DFT results

DFT-HSE06 predicts that ordered Rb$_{0.5}$Na$_{0.5}$AlBiSb$_3$ in Pmn2$_1$ has a computed E$_{gap}$ of 0.71 eV. DFT-HSE06 predicts that Ba$_2$Sr$_2$LaAl$_3$Ta$_2$O$_{15}$ in R-3m has a computed E$_{gap}$ of 4.99 eV.